Computed values

[DFT-r2SCAN] orthorhombic Mg2ZrTaN4 (Imma, No. 74), Imma-ordered, unlike-pair fraction 62%: crystal density = 7.328 g/cm³, mean NN distance = 2.182 Å, a = 6.240 Å, b-axis length = 8.858 Å, c-axis lattice parameter = 6.180 Å
[DFT-PBEsol] orthorhombic Fr2P3 (Fmmm, No. 69): crystal density = 4.970 g/cm³, mean NN distance = 2.754 Å, a = 9.492 Å, b-axis length = 10.03 Å, c-axis lattice parameter = 15.13 Å, average P-site bond length (2 nearest neighbors) = 2.155 Å
[DFT-r2SCAN] monoclinic Ni4Mo3WS16 (C2, No. 5): crystal density = 5.127 g/cm³, mean NN distance = 2.293 Å, a = 10.24 Å, b-axis length = 13.22 Å, c-axis lattice parameter = 7.702 Å, conventional unit-cell parameter β = 130.8 °
[DFT-r2SCAN] rhombohedral YIn5AlN7 (R3m, No. 160): crystal density = 7.582 g/cm³, mean NN distance = 2.295 Å, a = 3.274 Å, c-axis lattice parameter = 55.79 Å, average In-site bond length (6 nearest neighbors) = 2.329 Å
[DFT-HSE06] rhombohedral ScCuSe2 (R-3m, No. 166): crystal density = 4.368 g/cm³, mean NN distance = 2.376 Å, a = 3.971 Å, c-axis lattice parameter = 22.25 Å, average distance from the Se site to its first coordination shell = 2.265 Å; vs experiment: ScCuSe2 (trigonal, P-3): density 5.39 g/cm³ (X-ray)
[DFT-r2SCAN] monoclinic CsNaZn3O4 (Cm, No. 8): crystal density = 5.386 g/cm³, mean NN distance = 2.094 Å, a = 11.95 Å, b-axis length = 3.514 Å, c-axis lattice parameter = 8.369 Å, conventional unit-cell parameter β = 133.1 °
[DFT-PBEsol] tetragonal MnCoAl (I4mm, No. 107): crystal density = 6.728 g/cm³, mean NN distance = 2.421 Å, a = 2.798 Å, c-axis lattice parameter = 8.883 Å, average Al-site bond length (14 nearest neighbors) = 2.648 Å
[DFT-r2SCAN] trigonal Sr2ScFe3O9 (P-3m1, No. 164): crystal density = 5.375 g/cm³, mean NN distance = 2.043 Å, a = 5.394 Å, c-axis lattice parameter = 6.518 Å, average Sc-site bond length (12 nearest neighbors) = 2.630 Å
[DFT-HSE06] tetragonal Ba2Al2O5 (P4/mmm, No. 123): crystal density = 5.700 g/cm³, mean NN distance = 2.066 Å, a = 3.827 Å, c-axis lattice parameter = 8.126 Å, average Al-site bond length (5 nearest neighbors) = 1.916 Å
[DFT-r2SCAN] tetragonal Zr5W3 (P4/mmm, No. 123): crystal density = 10.44 g/cm³, mean NN distance = 2.861 Å, a = 3.401 Å, c-axis lattice parameter = 13.85 Å, average distance from the Zr site to its first coordination shell = 3.165 Å
[DFT-r2SCAN] tetragonal CdCu8 (I4/mmm, No. 139): crystal density = 9.257 g/cm³, mean NN distance = 2.499 Å, a = 7.793 Å, c-axis lattice parameter = 3.667 Å, average Cd-site bond length (12 nearest neighbors) = 2.657 Å
[DFT-PBEsol] hexagonal MoAu7 (P-6m2, No. 187): crystal density = 18.20 g/cm³, mean NN distance = 2.821 Å, a = 5.755 Å, c-axis lattice parameter = 4.690 Å, average Au-site bond length (12 nearest neighbors) = 2.878 Å
[r2SCAN+D3(BJ)] rhombohedral Zr3S2SeTe3 (R3, No. 146): crystal density = 5.394 g/cm³, mean NN distance = 2.685 Å, a = 6.662 Å, average Zr-site bond length (6 nearest neighbors) = 2.756 Å
[r2SCAN+rVV10] trigonal WTi2S2Se2Te2 (P3m1, No. 156): crystal density = 6.125 g/cm³, mean NN distance = 2.566 Å, a = 3.409 Å, c-axis lattice parameter = 40.77 Å, average Ti-site bond length (6 nearest neighbors) = 2.638 Å
[DFT-PBEsol] monoclinic MnTaO4 (P2/c, No. 13): crystal density = 7.718 g/cm³, mean NN distance = 1.938 Å, a = 4.612 Å, b-axis length = 5.630 Å, c-axis lattice parameter = 4.971 Å, conventional unit-cell parameter β = 90.86 °
[DFT-PBEsol] CoRuNi2 (Pm): crystal density = 10.32 g/cm³, mean NN distance = 2.461 Å, a = 6.994 Å, b-axis length = 2.535 Å, c-axis lattice parameter = 7.547 Å, conventional unit-cell parameter β = 90.27 °
[DFT-r2SCAN] HfNiGa (P-62m): crystal density = 11.26 g/cm³, mean NN distance = 2.549 Å, a = 6.810 Å, c-axis lattice parameter = 3.379 Å, average Hf-site bond length (13 nearest neighbors) = 2.898 Å
[DFT-r2SCAN] rhombohedral MgZnPbVO6 (R3, No. 146): crystal density = 6.444 g/cm³, mean NN distance = 1.921 Å, a = 5.305 Å, c-axis lattice parameter = 14.08 Å, average V-site bond length (6 nearest neighbors) = 1.922 Å
[DFT-r2SCAN] theta-dinickel silicide: crystal density = 7.558 g/cm³, mean NN distance = 2.311 Å, a = 3.872 Å, c-axis lattice parameter = 4.923 Å, average distance from the Ni site to its first coordination shell = 2.485 Å; vs experiment: density 7.88 g/cm³ (θ, hexagonal, X-ray), a = 3.805, c = 4.89 Å (θ (Ni2In type))
[DFT-HSE06] tetragonal Hf2SiGeO8 (I-4m2, No. 119): crystal density = 7.320 g/cm³, mean NN distance = 1.750 Å, a = 6.607 Å, c-axis lattice parameter = 6.086 Å, average Hf-site bond length (8 nearest neighbors) = 2.187 Å
[DFT-r2SCAN] Au2Cu3NiGa2 (Amm2) (remark: doubtful: two programs disagree under PBEsol): crystal density = 11.83 g/cm³
[HSE06+D3] monoclinic fluorobenzoic acid (P2_1, No. 4): crystal density = 1.575 g/cm³, mean NN distance = 1.147 Å, a = 3.822 Å, b-axis length = 6.135 Å, c-axis lattice parameter = 12.60 Å, conventional unit-cell parameter β = 89.37 °
[DFT-r2SCAN] tetragonal Hf2NbGe2 (P4/mbm, No. 127): crystal density = 10.97 g/cm³, mean NN distance = 2.637 Å, a = 6.930 Å, c-axis lattice parameter = 3.750 Å, average Hf-site bond length (6 nearest neighbors) = 2.785 Å
[DFT-PBEsol] cubic K2UBr6 (Fm-3m, No. 225): crystal density = 4.247 g/cm³, mean NN distance = 2.977 Å, a = 10.76 Å, average K-site bond length (12 nearest neighbors) = 3.803 Å